alpha-quartz O$_2$Si, C dopant on an O site next to a H interstitial defect (C$_{\mathrm{O}}$–H$_{\mathrm{i}}$), q = -1; r²SCAN; ⟨q$_{Bader}$⟩ over 2 O atoms at 3.2 Å from the defect centre: -1.62 e; q$_{Bader}$(O) for one atom 3.3 Å from the defect center: -1.62 e; q$_{Bader}$(Si) for one atom 3.5 Å from the defect center: 3.23 e
Si(100)-(2×1):Cl with one Cl per dimer atom, etch step (*Ge)2(*SiCl)SiCl + HCl(g) → (*Ge)(*SiCl)SiCl2 + *GeH (HCl breaking the Si-Ge back bond; Ge in place of two of the site's Si neighbours), A$_{cell}$ = 1.18 nm²; RPBE//r2SCAN+rVV10 (remark: not checked against measurements); E$_{ads}$ = E(surface + reactant) − E(surface) − E(reactant): 0.07 eV; reaction energy from separated reactants to product: 1.05 eV
hydrogen outdiffusion at silicon-terminated tetragonal WSi$_2$(112), weakest-bound of 8 H adatoms per supercell (9.7 atoms/nm²), from its preferred site 2.15 to 4.3 Å below the surface to its preferred subsurface site in the top 2.15 Å, others still adsorbed; r2SCAN+rVV10 on rescaled rev-vdW-DF2 geometries (remark: not checked against measurements); overall classical barrier height (ZPE excluded): 0.03 eV
aqueous Ge-O scission with NH$_3$ as the etching species (Ge(OH)$_3$-OGe(OH)$_3$ cluster for GeO$_2$), explicit solvation by 3 further H2O, 1 mol dm⁻³ etchant, associative mechanism as an alternative to the lowest route found; r2SCAN-D4/SMD//B3LYP-D4 (remark: this method missed its lab check); activation free energy at 25 °C (largest rise from the reactants or any earlier minimum): 54.2 kJ/mol
hydrogenated amorphous silicon carbonitride (SiCN:H) with 39% H (modelled as Si36N22C28H54), reaction Si-N + H2S → Si-SH + H-N of one molecule with one Si-N bond, at one 1.77 Å bond picked for a low transition state, with the attacked Si bonded to 2 N and 2 C, and the leaving N to 1 H and 2 Si at angles of 116° and 118° to the bond; transition-state theory on r2SCAN+rVV10 (remark: not checked against measurements; the glass is a bond-switching model; the highest of 2 saddles; the attacked bond doesn't fully break; a higher saddle may lie on the way; no tunnelling or back reaction); log10 of the frequency factor in s⁻¹ at 900 °C, zero-point term included: 11.4
perovskite (CaTiO$_3$)_8 containing 1 substitutional Si at Ti positions, SG P-1, σ$_{ij}$ = 0; DD-PBE0 on r2SCAN+rVV10 geometries (remark: not checked against measurements); theoretical bandgap energy: 3.9 eV
3C-SiC in F-43m, Hf on C's site; r2SCAN with HSE06 band edges (remark: spin-orbit coupling matters here, and is left out; less sure for a partly filled d or f shell; a charge may not be stable; an unsure finite-size correction); E(+4/+3) - E$_{VBM}$: 0.06 eV; E$_{CBM}$ - E(+4/+3): 2.17 eV
substrate-free HfO$_2$ film with a thickness of 12 cation layers, cut parallel to the (100) plane of the polar Pca21 crystal, polar axis along c, clean surfaces; r2SCAN+rVV10 (remark: not checked against measurements); tensile surface stress along the 5.01 Å in-plane lattice vector (compression negative): 1.47 N/m; diagonal component of the surface stress tensor perpendicular to the 5.01 Å lattice vector (tension taken as positive): 1.21 N/m; absolute shear surface stress along the 5.01 Å lattice vector: 5.83 N/m
F-terminated bixbyite In$_2$O$_3$(111) (10.1 F nm⁻²), etch step *InF4 + *O + HF(g) + HF(g) → *InF4-F + *O-H + HF(g) (HF splitting its H-F bond over InF4 and O, with a second HF as the proton's relay), 1.78 nm² slab cell; r2SCAN+rVV10 (remark: not checked against measurements; a barrierless path may exist; a higher saddle may lie on the way; other bonds change too; the saddle covers only a later part of the step; the saddle may be that of another motion; the surface has many forms, and lower ones may exist); energy barrier from the adsorbed state: 0.65 eV; largest cumulative energy rise from any state to a later one on the reaction and desorption pathway: 1.25 eV
pristine Ru(0001), F atom (bonded to W, and to Ru of the surface; F-W 2.14 Å, F-surface Ru 2.22 Å) of intact adsorbed WF6, adsorbed at a surface density of 0.99 × 10¹⁴ per cm²; r2SCAN+rVV10; height h above the top non-H atom of the adsorbate-free slab: 2.1 angstrom
AlCl3 adsorbate on β-phase Si3N4(0001) with 6.0 Cl and 6.0 NH per nm², coverage 0.67 per nm², intact; ωB97M-V//r2SCAN+rVV10 (remark: not checked against measurements); adsorption energy referenced to half a gas-phase Al$_2$Cl$_6$ molecule: 0.17 eV
equilibrium in water between reactants [MoO$_3$(OH)]⁻ + H$_2$O$_2$ and products [MoO$_2$(O$_2$)(OH)]⁻ + H$_2$O, ligand, in any protonation state: peroxide; ωB97M-V/SMD//B3LYP-D4 with no outer waters (remark: not checked against measurements, and ωB97M-V/SMD's mean absolute error on binding constants is 8.1 log units); log K$_{eq}$ at 25 °C: 3.9; standard reaction Gibbs energy at 25 °C: -22.4 kJ/mol
gas-phase dissociation SeEtCl⁻ → SeEt + Cl⁻; ωB97M-V//ωB97X-D3(BJ) (remark: not checked against measurements); ΔE of dissociation at 0 K: 0.54 eV
2H-MoS2 in P63/mmc, Rh on Mo's site; HSE (remark: less sure for a partly filled d or f shell); E(+1/0) - E$_{VBM}$: 0.28 eV; donor ionization energy (+1/0): 1.17 eV; acceptor ionization energy (0/-1): 0.68 eV; E$_{CBM}$ - E(0/-1): 0.77 eV
C in Fd-3m, coherent twin boundary on (111), under 3% compressive strain along the plane's normal, counting the work against that constant stress; r²SCAN (remark: not checked against measurements); planar fault energy: 248 mJ/m²
bare Mo(110) surface, reaction GaMe3 → GaMe2* + Me* (dissociative adsorption), in-plane supercell area 1.12 nm²; r2SCAN+rVV10 (remark: not checked against measurements); adsorption energy before reaction, E(adsorbed) − E(separated): -1.99 eV; reaction energy relative to the separated reactants: -2.83 eV
Ni(CH$_2$CHCH$_2$)$_2$ adsorbed on NiAl(110) exposing both Al and Ni atoms; r2SCAN+rVV10//rev-vdW-DF2 (remark: the same calculation in rev-vdW-DF2 missed its lab check); E$_{ad}$ (negative = bound): -1.10 eV; formation energy referenced to solid Ni and gas-phase CH$_4$ and H$_2$: 6.97 eV
neon–strontium neutral-atom pair in isolation, lowest of the calculated electronic states; scalar-relativistic r2SCAN; E$_{HOMO}$ at R = 0.5 Å: -4.12 eV; E$_{HOMO}$ at R = 0.6 Å: -2.70 eV; E$_{HOMO}$ at R = 0.7 Å: -2.63 eV; E$_{HOMO}$ at R = 0.8 Å: -2.57 eV; E$_{HOMO}$ at R = 0.9 Å: -3.33 eV; E$_{HOMO}$ at R = 1 Å: -3.35 eV
gaseous Hf(iBu)4; PBE0-D3(BJ); dipole moment: 0.28 D; HOMO eigenvalue: -6.73 eV; theoretical HOMO/LUMO gap, ΔE$_H$-L: 6.26 eV; zero-point energy (ZPE): 1256.8 kJ/mol; molar entropy under standard conditions of pressure, 298 K: 729 J/(mol K); harmonic wavenumber of the strongest infrared band: 3112 cm-1
gas-phase dissociation BCl3(NMe3) → BCl3 + NMe3; r2SCAN-D4//ωB97X-D3(BJ) (remark: not checked against measurements); bond dissociation energy D_0: 1.23 eV
a-InGaZnO (In:Ga:Zn = 1:1:2), Zn atom (bonded to 4 O; 3.13 Å from the defect) at an O vacancy holding one H (charge +1; as H on metal; the missing O was bonded to 1 Ga and 2 Zn; nearest metals Zn at 1.7 Å, Zn at 1.8 Å, Ga at 2.6 Å, Zn at 3.1 Å and Ga at 3.2 Å); r²SCAN (remark: not checked against measurements; a learned potential made the glass; without the cell's charged background, about 0.2 eV higher per unit of positive charge; with the core hole its sign may differ); Zn 1s XPS binding energy shift (initial-state approximation) referenced to the mean of all Zn sites in the defect-free film: -0.05 eV; Zn 1s binding energy shift in the initial-state approximation, relative to the same atom without the defect: -0.05 eV
amorphous Al$_2$O$_3$ with 7.2 OH/nm², reaction O-H* + B2H6 → O-B2H5* + H2, in-plane cell area 1.11 nm²; r2SCAN+rVV10 (remark: one patch of a glass that a learned potential made; other bonds change too; the slab has a lower form); d(B–O) of the new bond in the product: 1.37 angstrom
elementary step *AlF → *Al + *F on Ir(111); harmonic transition-state theory on RPBE//rev-vdW-DF2; log10 of the forward rate constant in s⁻¹ at 200 °C: -16.5; log10 of the forward rate constant in s⁻¹ at 300 °C: -11.5; log10 of the forward rate constant in s⁻¹ at 400 °C: -7.9; base-10 logarithm of the per-site reverse rate constant in s⁻¹ at 300 °C and unit coverages: 11.0; log10 of the reaction probability per gas-surface collision at 300 °C: -1.5
elementary step SiCl$_4$* → SiCl$_3$* + Cl* on the Si termination of tetragonal MoSi$_2$(112) at 7.3 nm⁻² N precoverage, slab cell with a surface area of 1.24 nm²; harmonic transition-state theory on optB88-vdW//rev-vdW-DF2 (remark: the same calculation in rev-vdW-DF2 missed its lab check on clean surfaces' barriers; the layer has a lower arrangement that the search missed; the surface itself rearranges; may include a further rebuilding of the surface); log10 of the reactive sticking probability at 300 °C, assuming no blocking by the layer: -4.3